| crystal | symmetry | system | theory | remark | result |
|---|---|---|---|---|---|
| Zr6ON | R-3, no. 148 | - | r2SCAN | - | nearest-neighbour Zr–N distance 2.25 Å; nearest-neighbour Zr–O distance 2.28 Å |
| Nb2NiPd9 | P4/mmm, no. 123 | - | r2SCAN | - | main component Vzz of the EFG tensor at Nb -0.31 ×10²¹ V/m²; η of the EFG at Nb 0.05; magnitude of e²qQ/h at the Nb site 2.38 MHz; highest ν_NQR(Nb) 0.397 MHz; main component Vzz of the EFG tensor at Ni -9.20 ×10²¹ V/m²; η of the EFG at Ni 0.01 |
| Zn4InGa | F-43m, no. 216 | - | r2SCAN | - | Zn-3d N(EF) per eV per Zn atom 0.010; In-5s N(EF) per eV per In atom 0.15; In-5p N(EF) per eV per In atom 0.30; Ga-4s N(EF) per eV per Ga atom 0.12; Ga-4p N(EF) per eV per Ga atom 0.37 |
| RbMo2O2F9 | P2/c, no. 13 | - | r²SCAN+rVV10 | - | ΔEf -2.8 eV/atom |
| CaPt2Au10 | Fmmm, no. 69 | - | r2SCAN | - | DOS at the Fermi level (SOC included) 0.25 per eV per atom |
| Mg2Ga5Al | Pbam, no. 55 | - | r2SCAN | - | nearest-neighbour Ga–Al distance 2.84 Å; nearest-neighbour Mg–Ga distance 2.89 Å |
| aluminum arsenate | I4_1md, no. 109 | - | r2SCAN | - | Pugh's ratio B/G 1.53; longitudinal speed of sound 9.23 km s⁻¹; transverse sound velocity 5.46 km s⁻¹; mean sound velocity vm 6.04 km s⁻¹; θD 866 K; minimum lattice thermal conductivity 2.6 W/(m·K) |
| Na2Mn2VSe4 | C2/m, no. 12 | - | HSE06 | - | calculated minimum direct band gap 2.62 eV |
| C4H7CdIN2OS2 | P2_1/c, no. 14 | - | r²SCAN with spin–orbit coupling | - | spin splitting of the valence band 0.00 meV; valence-band spin-splitting coefficient α 0.00 eV Å; conduction-electron spin splitting 0.00 meV; conduction-band spin-splitting constant α 0.00 eV Å |
| Y2Zn2Al | Cmmm, no. 65 | - | r2SCAN | - | main component Vzz of the EFG tensor at Al 1.71 ×10²¹ V/m²; η of the EFG at Al 0.31; magnitude of e²qQ/h at the Al site 6.06 MHz; highest ν_NQR(Al) 1.78 MHz |
| Hf5Ir3 | P6_122, no. 178 | - | r2SCAN | - | g(EF) 0.80 per eV per atom |
| SrHgGeS4 | Ama2, no. 40 | - | r²SCAN+rVV10 shifted to the HSE06 gap | - | RI at 589 nm (along a) 2.39; refractive index n along [010] at λ = 589 nm 2.45; nc(589 nm) 2.64 |
| Pd3Ge | Immm, no. 71 | - | r2SCAN | - | ε2^inter(0.5 eV) 44; ε2^inter(0.75 eV) 21; ε2^inter(1 eV) 27; ε2^inter(1.25 eV) 27; ε2^inter(1.5 eV) 22; ε2^inter(2 eV) 12 |
| BiScGeO5 | C2/c | - | r2SCAN | - | nearest-neighbour Ge–O distance 1.74 Å; nearest-neighbour Sc–O distance 2.00 Å; nearest-neighbour Bi–O distance 2.09 Å |
| Rb3U2NpO9 | P-3m1 | 237Np Mössbauer spectrum | r2SCAN | - | Np isomer shift δ (vs. NpAl2) -36 mm/s |
| C9H12N4O | P-1, no. 2 | - | r²SCAN+rVV10 shifted to the HSE06 gap | - | refractive index (589 nm, 19° from c) 1.55; refractive index at 589 nm in a direction 20° from the b axis 1.82; RI at 589 nm (almost normal to the bc plane) 1.90 |
| Fe3Al | I4/mmm | - | r2SCAN | - | optical absorption per unit volume of a small spherical particle in water between 400 and 700 nm 17 μm²/μm³; optical absorption per unit volume of a small spherical particle in water between 700 and 1350 nm 6.1 μm²/μm³ |
| Mg3Ag4Zn2In2 | P-3m1 | - | r2SCAN | - | wavelength of the reflectance dip 720 nm; dip reflectivity R_dip 64 % |
| ZnIn2SnO6 | R3 | - | r2SCAN | - | modulus of rigidity 62.3 GPa; E-modulus 166 GPa; ν 0.33; density 7.02 g/cm3; bulk modulus (K) 163 GPa; universal elastic anisotropy index 0.56 |
| ScRu4Sn3 | I4/mmm, no. 139 | - | r2SCAN | - | number of electrons in occupied 3d states per Sc atom 1.8; mean energy of the filled scandium 3d states measured from the Fermi level -2.40 eV; number of electrons in occupied 4d states per Ru atom 7.6; mean energy of the filled ruthenium 4d states measured from the Fermi level -2.22 eV; number of electrons in occupied 5s states per Sn atom 1.2; mean energy of the filled tin 5s states measured from the Fermi level -8.67 eV |
| TaRh2Pt4 | C2/m | - | r2SCAN | - | ε2^inter(0.5 eV) 129; ε2^inter(0.75 eV) 95; ε2^inter(1 eV) 74; ε2^inter(1.25 eV) 65; ε2^inter(1.5 eV) 51; ε2^inter(2 eV) 31 |
| V4Co5As5 | I-4 | - | r2SCAN | - | electron density-of-states effective mass 2.0 m0; effective density of states for electrons at T = 300 K 7.3e+19 cm^-3; ΔE to next CB 0.22 eV; hole effective mass 4.6 m0; density of states effective mass of holes 9.2 m0; Nv at 300 K 7e+20 cm^-3 |
| La2SnTe | C2/c, no. 15 | - | r²SCAN+rVV10 | - | ωp 1.33 eV; rms Fermi velocity ⟨v_F²⟩^(1/2) 3.67 ×10⁵ m/s; ρ0λ product 109 ×10⁻¹⁶ Ω m²; minimum plasma energy ħω_p 1.21 eV; max. plasma freq. 1.45 eV; resistivity–mean free path product along the best axis 88.7 ×10⁻¹⁶ Ω m² |
| La2YInO | P4/mmm, no. 123 | - | r²SCAN+rVV10 | - | ωp 3.75 eV; rms Fermi velocity ⟨v_F²⟩^(1/2) 4.61 ×10⁵ m/s; ρ0λ product 16.6 ×10⁻¹⁶ Ω m²; minimum plasma energy ħω_p 3.72 eV; max. plasma freq. 3.77 eV; resistivity–mean free path product along the best axis 16.4 ×10⁻¹⁶ Ω m² |
| Na2LiRhO4 | P2/m, no. 10 | - | r2SCAN | - | formation energy relative to the convex hull 0.0 meV atom⁻¹; atomisation energy per atom 4.04 eV/atom; density 4.38 g/cm3 |
| La2FeNiSi4 | Amm2 | - | r2SCAN | - | elastic stiffness constant C44 87.3 GPa; elastic stiffness constant C55 78.2 GPa; elastic stiffness constant C66 76.7 GPa |
| C15H13FN2S | P-1 | - | r²SCAN+rVV10 shifted to the HSE06 gap | - | refractive index (589 nm, 46° from c) 1.60; refractive index at 589 nm in a direction 27° from the b axis 1.97; refractive index at 589 nm for light polarized at 35° to a 2.19 |
| HfTi2Ga | Cmcm, no. 63 | - | r2SCAN | - | Hf-5d N(EF) per eV per Hf atom 1.15; Ti-3d N(EF) per eV per Ti atom 0.96; Ga-4s N(EF) per eV per Ga atom 0.011; Ga-4p N(EF) per eV per Ga atom 0.29 |
| Ir8Pd | I4/mmm | - | r2SCAN | - | Re(ε) at 633 nm -28; imaginary dielectric function ε2(633 nm) 37 |
| Y2BiNpO8 | Cmmm, no. 65 | - | r2SCAN | - | number of electrons in occupied 4d states per Y atom 1.1; occupied Y 4d band center relative to the valence band maximum -3.11 eV; number of electrons in occupied 6s states per Bi atom 1.5; occupied Bi 6s band center relative to the valence band maximum -8.32 eV; number of electrons in occupied 6p states per Bi atom 1.1; occupied Bi 6p band center relative to the valence band maximum -4.25 eV |
| FeRh3Ga2 | P-3m1 | - | r2SCAN | metallic, and in good metals electrons carry most of the heat | Pugh's ratio B/G 3.05; longitudinal speed of sound 5.46 km s⁻¹; transverse sound velocity 2.61 km s⁻¹; mean sound velocity vm 2.94 km s⁻¹; θD 368 K; minimum lattice thermal conductivity 1.1 W/(m·K) |
| AgPtF6 | P-1, no. 2 | - | r2SCAN | - | effective mass of holes at 25° to the ab-plane normal 2.3 m0; hole effective mass at 31° from the normal to the bc plane 3.6 m0; hole effective mass at 30° from the a axis 4.2 m0 |